{"formula": "La₂ZnNiO₆", "sg": "#148", "xc": "r²SCAN", "ΔEf [eV/atom]": -2.55}
{"formula": "ZrTi₂Si₆", "sg": "#21", "xc": "PET-MAD-S 1.6 (machine-learned potential)", "V/N [Å^3/atom]": 14.9}
{"formula": "In6Al2P5As3", "sg": "Cm", "xc": "PET-OMat-S (machine-learned potential)", "GH [GPa]": 31.91, "polycrystalline Young's modulus (Hill) [GPa]": 81.14, "Poisson's ratio (Voigt–Reuss–Hill average)": 0.271, "empirical-model Hv [GPa]": 4.819, "polycrystalline longitudinal sound velocity [km s⁻¹]": 4.760, "polycrystalline shear wave velocity [km s⁻¹]": 2.667}
{"formula": "potassium metagallate", "sg": "#122", "xc": "OFR2", "ΔEf [eV/atom]": -1.91}
{"formula": "LuGe₂TaO₈", "sg": "#82", "xc": "GGA-PBEsol", "ΔEf [eV/atom]": -2.48}
{"formula": "NiAs-type titanium arsenide", "case": "at 4 GPa", "xc": "PBEsol+DMFT", "largest persistent d-electron local moment in the paramagnet [Bohr magnetons]": 0.175, "max. instantaneous d moment [Bohr magnetons]": 1.606, "mass enhancement factor": 1.224}
{"formula": "Au₅Cd", "sg": "#189", "xc": "DFT-LDA", "lowest zone-center optical phonon frequency (negative if imaginary) [cm-1]": 61.81}
{"formula": "SrAu2O4", "sg": "I41/a", "case": "on the lattice of BaAu2O4", "xc": "HSE", "calculated band gap [eV]": 3.06}
{"formula": "Heusler Ru2MnGa", "sg": "Fm-3m", "xc": "rev-vdW-DF2", "remark": "not the ground state", "density of electronic states g(E) within roughly 0.2 eV on either side of the Fermi level [states/eV per atom]": 0.352, "mean carrier speed at the Fermi energy [10⁵ m/s]": 3.373, "spin polarisation near the Fermi level [%]": 62.15, "maximum local spin moment [Bohr magnetons]": 2.472}
{"formula": "Cu₂Al₂S₂TeSe", "sg": "#1", "xc": "GGA-PBEsol", "V/N [Å^3/atom]": 20.8}
{"formula": "Sr₃Sc₂O₅Te", "sg": "#123", "xc": "HSE", "a-axis lattice constant [Å]": 4.130, "unit cell dimension c [Å]": 11.20, "ρ [g cm⁻³]": 4.873, "mean distance to the closest neighbouring atom [Å]": 2.338}
{"formula": "LaAu4", "sg": "I4/mmm", "xc": "PET-OMat-S (machine-learned potential)", "bulk modulus [GPa]": 95}
{"formula": "Rh₃Sb", "sg": "#139", "xc": "r²SCAN", "ΔEf [eV/atom]": -0.21}
{"formula": "Sr4AsBiO", "sg": "I4mm", "xc": "PET-MAD-S 1.6 (machine-learned potential)", "lowest zone-center optical phonon frequency (negative if imaginary) [cm-1]": 62.61, "lattice thermal conductivity at 300 K, averaged over x, y and z [W/(m·K)]": 1.821, "in-plane (⊥ c) lattice thermal conductivity at 300 K [W/(m·K)]": 2.033, "lattice thermal conductivity κL along c at 300 K [W/(m·K)]": 1.397, "isotopically pure lattice thermal conductivity κ_pure at 300 K, averaged over x, y and z [W/(m·K)]": 1.825}
{"formula": "MgSc₂SnO₆", "sg": "#146", "xc": "SCAN+rVV10", "ΔEf [eV/atom]": -3.16}
{"formula": "Ba₂SiS₂Se₂", "sg": "#11", "xc": "BEEF-vdW", "ΔEf [eV/atom]": -1.66}